Ag₂BaS₂ (space group P3̄m1) was studied in r2SCAN meta-GGA, where its static dielectric constant equals 15.0.
Within r2SCAN meta-GGA, GePdTi (space group P6₃/mmc) is found to have a Drude plasma energy (mean over directions) of 4.871 eV, a Drude plasma energy (in the basal plane) of 3.245 eV, a Drude plasma energy (along c) of 7.079 eV, a resistivity times mean free path, ρλ (mean over directions) of 9.069 10⁻¹⁶ Ω m², a resistivity times mean free path, ρλ (in the basal plane) of 21.92 10⁻¹⁶ Ω m² and a resistivity times mean free path, ρλ (along c) of 4.175 10⁻¹⁶ Ω m².